We ran HSE06 on Al on Zr's site in ZrO2 (Pca21) (remark: not checked against measurements) and found that its q_max (stable charge states) is 1 e and its minimum stable charge state is -1 e.
We ran r2SCAN on interstitial F next to interstitial O in zinc-blende SiGe (F-43m) (an ordered alloy, charge -1, Cs symmetry, local vibrational mode: the 7th highest of 7 found about its light atoms, in a phonon gap) (remark: its lab check passed, but had no case like this; the defect has a further local mode, which wasn't calculated) and found that its vibrational frequency in the harmonic approximation is 252 cm-1 and its ¹⁸O-labelled mode wavenumber in the harmonic approximation (label replacing the ¹⁶O of the defect) is 252 cm-1.
We ran HSE06 ΔSCF on r²SCAN geometries on an O atom (of a hydroxyl; neighbours In at 2.15 Å (which has 6 O), In at 2.24 Å (6 O), In at 2.39 Å (5 O); H at 0.981 Å; 0.98 Å from the defect) at interstitial H (charge +1; as a hydroxyl; nearest metals Ga at 2.6 Å, In at 2.6 Å, Ga at 2.7 Å, In at 2.8 Å and In at 3.0 Å) in amorphous In-Ga-Zn oxide (In:Ga:Zn = 2:3:1) (remark: a learned potential made the glass; without the cell's charged background, about 0.2 eV higher per unit of positive charge) and found that its O 1s core-level shift (CLS) from the mean O binding energy in the pristine film is 1.44 eV.
We ran HSE06 on r²SCAN geometries on an O atom (bonded to 2 In and 1 Ga; 3.58 Å from the defect) at an O vacancy holding one H (charge -1; as H on metal; the missing O was bonded to 2 Ga and 1 Zn; nearest metals In at 2.0 Å, In at 2.1 Å, In at 2.4 Å, Ga at 2.8 Å and Ga at 3.5 Å) in amorphous InGaZnO4 (remark: such values missed their lab check; a learned potential made the glass; it may ionize in a larger cell; metals trap two of the electrons, and in HSE06 such forms are almost never as stable as charge +1) and found that its ¹⁷O quadrupole coupling C_Q (eQV_zz/h) is 4.50 MHz.
We ran r²SCAN + defect scattering theory on a native Cu interstitial in Al2Cu (I4/mcm) (remark: not checked against measurements) and found that its direction-averaged residual resistivity per atomic percent in the dilute limit is 4.01 μΩ cm per at.%, its residual resistivity increase per at.% of defects along [100], dilute limit is 4.41 μΩ cm per at.% and its out-of-plane (c-axis) residual resistivity per at.%, dilute limit is 3.21 μΩ cm per at.%.
We ran PBEsol ΔSCF on HSE06 geometries on an O atom (bonded to 2 Zr at 2.06 to 2.23 Å and 2 Hf at 2.26 to 2.35 Å; 2.2 Å from the defect's centre; 2.4 Å into the orthorhombic Hf0.5Zr0.5O2 from the interface) at an O vacancy (charge +1; spin moment 1 μB; 3.0 Å into the orthorhombic Hf0.5Zr0.5O2 from the interface) in a stack of o-Hf0.5Zr0.5O2(100)/a-SiO2 heterostructure (remark: atoms' shifts narrowly missed their lab check; one small model of the interface; the alloy is an ordered stand-in; the mean of any spin-split line) and found that its ΔBE (O 1s, same atom, with defect minus without) is 0.14 eV.
When Ga-site Al next to H in an interstitial position in alpha-GaN (charge -1, Cs symmetry, local vibrational mode: the 3rd highest of 6) is calculated with RPBE at r²SCAN's lattice, the vibrational frequency in the harmonic approximation is 1247 cm-1.
When a Zn atom (bonded to 4 O; to 5 O without the defect; 2.34 Å from the defect) at an O vacancy (charge +2; the missing O was bonded to 1 In, 1 Ga and 2 Zn; nearest metals Zn at 2.3 Å, Zn at 2.3 Å, Ga at 2.9 Å, Ga at 3.2 Å and In at 3.7 Å) in amorphous mixed oxide of indium, gallium and zinc in the atomic proportions 4:2:3 is calculated with HSE06 on r²SCAN geometries (remark: such values missed their lab check; a learned potential made the glass; includes a lasting rearrangement of the glass), the C_Q (e²qQ/h) of ⁶⁷Zn is 33.6 MHz.